Calculated properties

compound	case	method	remark	thermodynamic transition level ε(+2/0) relative to the valence band maximum of amorphous HfO2 [eV]
oxygen vacancy with 2 adjacent Hf replaced by 2 Al near the interface between amorphous HfO2 and amorphous SiO2	1.2 Å from interface 1 on the amorphous HfO2 side	HISS	one site in one model; the glass itself may hold the carrier; a nearby site is lower; a lower state of another sort isn't counted; includes a wider rearrangement of the stack; involves a charge at which the stack's own anions bond to each other; the same calculation in HSE06 missed its lab check	0.84
O vacancy near the amorphous HfO2/amorphous Al2O3 interface	5.0 Å from interface 1 on the amorphous Al2O3 side	r2SCAN	one site in one model; the defect moves or rebonds away from this site; an unsure charge correction; a lower structure may be missing; the same calculation in HSE06 missed its lab check	3.16